r2SCAN+rVV10 run on LaMg2InTe4 in R3m finished: calculated energy band gap = 1.19 eV
r2SCAN+rVV10 run on Pb4PdSe4 in P-43m finished: theoretical density = 8.42 g/cc, signed distance to the hull of all other phases (positive above) = 104 meV/atom, cohesion energy = 3.59 eV per atom, total DOS at the Fermi energy = 0.06 per eV per atom
an independent-particle absorption spectrum (r2SCAN+rVV10, shifted to HSE06's gap) run on MgBe₂Cl₆ in #5, gap: HSE06, wavelength: 589, thickness: 500 finished: calculated absorption onset relative to the band gap = 0.14 eV, polarization anisotropy of the absorption onset = 0.15 eV, abs. coeff. (589 nm) = 0.00 per μm, theoretical maximum solar cell efficiency for a film 500 nm thick = 0.0 %, real refractive index (589 nm) = 1.70, double refraction for 589 nm light = 0.008
DFT (r2SCAN) run on LiSc2BeC4 in Immm finished: mean atomic volume = 10.5 A^3/atom
PBEsol with the coupling to phonons run on LaNiN in #131 finished: γ = 4.15 mJ/(mol K²)
DFT (r2SCAN) run on Li₂ZnSe₂ in #156 finished: theoretical density = 4.12 g/cc, signed distance to the hull of all other phases (positive above) = 37 meV/atom, cohesion energy = 3.10 eV per atom
r2SCAN+rVV10 run on Pb₂InI₅ in #140 finished: mh* along the heaviest direction = 1.04 m₀, energy separation between the highest and second-highest valence bands at the VBM k-point = 0.70 eV, smallest vertical gap to the next band up among states near the conduction band edge = 0.44 eV, minimum energy spacing between the highest and second-highest valence bands near the band edge = 0.15 eV
DFT (r2SCAN) run on LiNi₂Al in #225 finished: formation enthalpy = -0.37 eV per atom
DFT (PBEsol) run on Rh₃PbBiS₂ in #166 finished: total magnetic moment per atom = 0.00 μ_B/atom
r2SCAN+rVV10 run on VO(AsO4) in P4/n finished: theoretical density = 4.17 g/cc, signed distance to the hull of all other phases (positive above) = 8 meV/atom, cohesion energy = 5.07 eV per atom
DFT (r2SCAN) run on K₃Ti₂O₄F₃ in #42 finished: ε∞ = 3.53
PBEsol, for the best-conducting or the mean polarisation run on Ba₂PtCuP₂ in #25, wavelength: 633, thickness: 10 finished: first plasmon energy Ep (best-conducting or mean polarisation) = 11.73 eV, photon energy for an interband contribution of 1 to the imaginary permittivity (light polarized along the best-conducting direction or polarization-averaged) = 0.45 eV
hybrid DFT (HSE06) run on AgZn₄Te₄Br in #160 finished: calculated minimum direct energy gap = 1.94 eV
DFT (r2SCAN) run on Cu₂AuNbSe₄ in #111 finished: formation enthalpy = -0.54 eV per atom
anisotropic Eliashberg theory in PBEsol run on SrNiSb in #109 finished: superconducting transition temperature from anisotropic Eliashberg theory = 0.0 K
DFT (r2SCAN) run on CaN₄ in #127 finished: mean atomic volume = 12.9 A^3/atom
a calculation of effective masses (r2SCAN on HSE06's structure, without spin-orbit coupling) run on cubic BaSnO3 in Pm-3m finished: mh* along the lightest direction = 1.93 m₀, mh* along the heaviest direction = 1.93 m₀, energy separation between the highest and second-highest valence bands at the VBM k-point = 0.00 eV, smallest vertical gap to the next band up among states near the conduction band edge = 3.84 eV, minimum energy spacing between the highest and second-highest valence bands near the band edge = 0.00 eV
DFT (LDA) run on LiUCl6 in R-3 finished: TDDFT absorption depth at 30.4 nm = 73.8 nm, TDDFT absorption depth at 58.4 nm = 10.0 nm, R(30.4 nm) from TDDFT = 0.41 %, R(58.4 nm) from TDDFT = 9.2 %, attenuation length at λ = 30.4 nm normalized to its value at λ = 58.4 nm = 7.4
r2SCAN, from the Fermi surface run on YPt5Al2 in I4/mmm finished: average plasma frequency = 4.18 eV
r2SCAN with independent particles and HSE06's gap, where absorption reaches 1 per μm run on LaAgSe₂ in #14, gap: HSE06, wavelength: 589, thickness: 500 finished: E(α = 1 μm⁻¹) = 1.89 eV
r2SCAN+rVV10 run on CaPbF₆ (calcium hexafluoroplumbate) in #148 finished: total magnetic moment per atom = 0.00 μ_B/atom
hybrid DFT (HSE06) run on Ba₂CaB₆O₁₂ in #148 finished: calculated minimum direct energy gap = 7.03 eV, theoretical density = 3.55 g/cc, signed distance to the hull of all other phases (positive above) = -4 meV/atom
r2SCAN with independent particles and HSE06's gap, at long wavelengths run on ordered LiCd₀.₇₅Zn₀.₂₅P in #121, gap: HSE06, wavelength: 1550, thickness: 500 finished: static refractive index in the independent-particle approximation = 2.96, long-wavelength birefringence in the independent-particle approximation = 0.005
r2SCAN+rVV10 run on CsBi₂ClF₆ in #38 finished: theoretical density = 6.39 g/cc, signed distance to the hull of all other phases (positive above) = 44 meV/atom, cohesion energy = 3.82 eV per atom
r2SCAN+rVV10 run on AgMo3Se3 in Imma finished: theoretical density = 7.45 g/cc, cohesion energy = 4.59 eV per atom, total DOS at the Fermi energy = 0.119 per eV per atom
DFT (r2SCAN) run on V₄AlGeC₂ in #187 finished: r2SCAN resistivity of a square wire of width 8 nm at 300 K = 21.4 μΩ cm
DFT (r2SCAN) run on Ba₅Ca₃Nb₉O₂₇ in #146 finished: formation enthalpy = -3.08 eV per atom
r2SCAN+rVV10 run on LiTcSn₄ in #140 finished: energy width of the hyperbolic regime = 0.00 eV, chroma = 5, CIELAB L* = 75, a* = -2, color coordinate b* = -4, smallest principal plasma frequency ħω_p = 2.86 eV
r2SCAN+rVV10 run on PbIn₂Zr₂S₄ in #164 finished: energy width of the hyperbolic regime = 0.46 eV, chroma = 11, CIELAB L* = 73, a* = 10, color coordinate b* = -4, smallest principal plasma frequency ħω_p = 3.11 eV
r2SCAN+rVV10 run on Y4CdCl12 in C2/m finished: formation enthalpy = -2.49 eV per atom
hybrid DFT (HSE06) run on NaCuO in #139 finished: calculated minimum direct energy gap = 2.83 eV
r2SCAN+rVV10 run on TiWO₂(PO₄)₂ in #85 finished: formation enthalpy = -2.60 eV per atom